Calculated properties

Ba3Fe4MoO12 (space group R3) was studied in r²SCAN+U, where its density equals 4.61 g/cm^3 and its energy relative to competing phases equals 42 meV atom⁻¹. Within r²SCAN, Ba3Dy4O9 (space group R32) is found to have a density of 7.35 g/cm^3 and an energy relative to competing phases of 21 meV atom⁻¹.